| Formula | Case | Method | Remark | net GPC (Rh, 100 °C) [atoms/nm²] |
|---|---|---|---|---|
| thermal Rh ALD on Rh(100) using sequential pulses of Rh(EtCp)(chd), O3 and H2 | doses: 10 Pa for 2 s then 100 Pa for 10 s then 100 Pa for 10 s, with 5 s purges, chd: 1,3-cyclohexadiene | a mean-field microkinetic model on rev-vdW-DF2 (worse than guessing on published processes) | this model missed its lab check; the model has no sink for the precursor's carbon, so any that stays limits growth; saturation is unsure, as dense layers rebuild the surface; no growth of Rh; that may be false, as this functional puts deposition too far uphill | 0.00 |